Simulation summary

Task: estimate the r²SCAN result for V_O near the a-SiO2/a-InGaZnO4 interface (in the amorphous SiO2, 0.1 Å away from interface 2) (remark: one site in one model; one charge is only metastable; a nearby site is lower; a lower state of another sort isn't counted; the same calculation in HSE06 missed its lab check).
Answer: transition level above valence band of amorphous InGaZnO4 (+2/+1) 1.54 eV